At the PBE level, V2MnCoAs2 in R3m shows an average volume per atom of 14.1 Å3/atom.